Calculated properties

zinc at the Σ3 (111)[1-10] symmetric tilt grain boundary in fcc rhodium, A = 0.75 nm² per solute; DFT-r2SCAN (remark: not checked against measurements; the host has moments that may be an artifact); solute energy at the most stable free-surface site on either side of the fracture, relative to substitutional solution in bulk Rh (negative = segregates): -0.54 eV